Within r²SCAN, interstitial F in α-quartz SiO2 [P3221] (charge +1) (remark: metastable, as the same atoms form a lower defect; a lower, rearranged state exists) is found to have an O Bader charge averaged over 2 atoms located 2.9 Å from the center of the defect of -1.60 e, an atoms-in-molecules (AIM) charge of one silicon atom 3.0 Å from the defect's center of 3.23 e, an atoms-in-molecules (AIM) charge of one oxygen atom 3.4 Å from the defect's center of -1.62 e, an atoms-in-molecules (AIM) charge of one silicon atom 3.4 Å from the defect's center of 3.24 e, an atoms-in-molecules (AIM) charge of one oxygen atom 3.5 Å from the defect's center of -1.60 e and an atoms-in-molecules (AIM) charge of one oxygen atom 3.7 Å from the defect's center of -1.59 e.